First-principles data

| compound | symmetry | system | theory | remark | result |
|---|---|---|---|---|---|
| Sn3Ge4 | C2/m, no. 12 | - | r2SCAN+SOC | - | density of states within about 0.4 eV of the Fermi energy 0.048 states/eV per atom |
| Mn3Al9Ga | C2/m, no. 12 | middle one of the dopant pairs | r2SCAN+rVV10 | doubtful: it includes the strain energy of another functional's geometry | energy of the pair relative to the two isolated defects -0.002 eV |
| Hf4SbAs2P | P-6m2, no. 187 | (11-20)-oriented surface, d_slab = 7.5 Å | MACE-MPA-0 (machine-learned potential) | - | E_surf 1.22 J m⁻² |
| Pd2AuZn | Fm-3m, no. 225 | (1 1 0)-oriented surface, d_slab = 4.4 Å | r²SCAN | - | average distance from each atom to its closest neighbor 2.613 Å; slab thickness between the outermost nuclei 2.686 Å; shortest interatomic distance 2.573 Å |
| HfZrPt16 | C2/m | - | optPBE-vdW | - | density of states within about 0.4 eV of the Fermi energy 0.833 states/eV per atom |
| Sr2NbO4 | I4/mmm, no. 139 | In on the Nb site, site fraction 1/5 | WC | doubtful: it includes the strain energy of another functional's geometry | energy of substitution 2.65 eV |
| Mg2ZnWO6 | R3 | Au substituting for Mg (site 2 of 2), 1 in 8 | PBEsol+SOC | - | net μ_spin per cell 0.952 Bohr magnetons; largest on-site spin moment 0.440 Bohr magnetons; max. abs. orbital moment on a single atom 0.198 Bohr magnetons |
| MgIrRhAl | F-43m | - | mBEEF | - | density of states within about 0.4 eV of the Fermi energy 0.290 states/eV per atom |
| Sr2ZnGeN | P21/m | (010) surface, 3.8 Å film | r²SCAN | - | VBM depth below vacuum 2.40 eV |
| Ga4SiGeTe2 | I-4 | - | HSEsol | - | theoretical E_g 1.23 eV |
| RbAlS2 | C2, no. 5 | neutral S interstitial, cell size N_atoms = 32 | GGA-PBEsol | - | maximum displacement of a host atom from its unrelaxed position 2.463 Å |
| Sn4GeSiC2 | Pm | - | r²SCAN | - | density of states within about 0.4 eV of the Fermi energy 0.215 states/eV per atom |